When Li4NiCo3(PO4)4 (space group Pm) is calculated with r2SCAN+U, the calculated minimum direct band gap is 3.39 eV.
We ran r2SCAN+U on Rb2MoCl2F4 (space group C2/m) and found that its calculated minimum direct band gap is 2.28 eV.
When OsSe2Br12 (space group #12) is calculated with HSE06, the calculated minimum direct band gap is 1.37 eV.
We ran r2SCAN+U+rVV10 on K2PbVCl8 (space group #10) and found that its calculated minimum direct band gap is 0.54 eV and its calculated fundamental gap including spin–orbit effects is 0.41 eV.